DFT results

With PET-OMat-S+D3(BJ) (machine-learned potential), we obtain for trigonal Ga4Te3S (P3m1) a formation energy of -0.36 eV/atom. Calculations on 1T-PtSe2 (P-3m1) with GGA-PBE (remark: doubtful: it includes the strain energy of another functional's geometry) yield a formation energy of -0.36 eV/atom. Calculations on hexagonal InScSe3 (P6_3/mmc) with GGA-PBE (remark: doubtful: it includes the strain energy of another functional's geometry) yield a formation energy of -0.96 eV/atom. With PET-OMat-S (machine-learned potential), we obtain for trigonal Ag3In (P-3m1) a formation energy of 0.02 eV/atom. Calculations on triclinic LaB2O4Cl (P-1) with AM05 yield a formation energy of -2.75 eV/atom. Calculations on rhombohedral ZnGeHfSnO6 (R3) with r²SCAN (remark: doubtful: it includes the strain energy of another functional's geometry) yield a formation energy of -2.15 eV/atom. Calculations on Mg3SeTe2 (C2/m) with PET-OMat-S (machine-learned potential) yield a formation energy of -0.93 eV/atom. With r²SCAN, we obtain for monoclinic GeHf4SnN8 (Pm) (remark: doubtful: it includes the strain energy of another functional's geometry) a formation energy of -1.10 eV/atom. Calculations on a two-dimensional (2D) nanosheet of Sn2GeSe6 with r2SCAN+D3(BJ) yield a formation energy of -0.27 eV/atom. Calculations on cubic TiAg3 (Pm-3m) with GGA-PBEsol yield a formation energy of 0.21 eV/atom. With PBE+rVV10L, we obtain for a two-dimensional (2D) nanosheet of In5GaTe4Se2 (remark: doubtful: it includes the strain energy of another functional's geometry) a formation energy of -0.29 eV/atom. Calculations on C15 LaRu2 (Fd-3m) with GGA-PBE yield a formation energy of -0.09 eV/atom. Calculations on orthorhombic CoNi4Al5 (Cmmm) with GGA-PBEsol yield a formation energy of -0.66 eV/atom. With DFT-LDA, we obtain for orthorhombic Nb2AsP (Imm2) (remark: doubtful: it includes the strain energy of another functional's geometry) a formation energy of -0.92 eV/atom. With GGA-PBEsol, we obtain for In5P4Sb (R3m) a formation energy of -0.14 eV/atom. With GGA-PBE, we obtain for TiGeSi2N4O2 (P1) a formation energy of -1.36 eV/atom. Calculations on orthorhombic PbCd4Se5 (Imm2) with PET-OMat-S (machine-learned potential) yield a formation energy of -0.57 eV/atom. With DFT-LDA, we obtain for orthorhombic ZrMoS4 (Pmmn) (remark: doubtful: it includes the strain energy of another functional's geometry) a formation energy of -1.24 eV/atom. With GGA-PBEsol, we obtain for TiNb2N3 (Cmcm) a formation energy of -1.48 eV/atom. Calculations on orthorhombic La2YS3 (Immm) with GGA-PBE yield a formation energy of -2.10 eV/atom. Calculations on rhombohedral InGaPSb (R3m) with GGA-PBE yield a formation energy of -0.08 eV/atom. With SCAN, we obtain for zinc-blende AlP (F-43m) (remark: doubtful: it includes the strain energy of another functional's geometry) a formation energy of -0.75 eV/atom. Experiment gives it a formation enthalpy of -0.8628 eV/atom (single crystal, 298 K). Calculations on trigonal In6Ga4Al2As9N3 (P3m1) with GGA-PBEsol yield a formation energy of -0.06 eV/atom. With MACE-MPA-0 (machine-learned potential), we obtain for triclinic Al5SbP3As (P1) a formation energy of -0.49 eV/atom.